{"formula": "the reaction 5 Mo(C6H6)2(g) + 3 SiH3N(CH3)2(g) → Mo5Si3(s) + 10 C6H6(g) + 3 CH3NCH2(g) + 6 H2(g)", "xc": "r²SCAN+rVV10//rev-vdW-DF2", "remark": "this method missed its lab check, putting depositions too far uphill", "electronic reaction energy [eV]": -6.20, "reaction free energy with each gas at 1 bar (200 °C) [eV]": -14.13, "reaction free energy with each gas at 1 bar (300 °C) [eV]": -15.63, "reaction free energy with each gas at 1 bar (400 °C) [eV]": -17.14}
{"formula": "V2AlC", "sg": "P63/mmc", "case": "Zn migration by the vacancy mechanism, on Al's site, paired with a vacancy of Al", "xc": "optB86b-vdW on r²SCAN geometries", "remark": "not checked against measurements; activation energies built on it missed their lab check", "migration barrier (within the (001) plane) [eV]": 0.75, "top of the highest hop in which the guest moves (above the lowest guest-vacancy pair) [eV]": 0.66}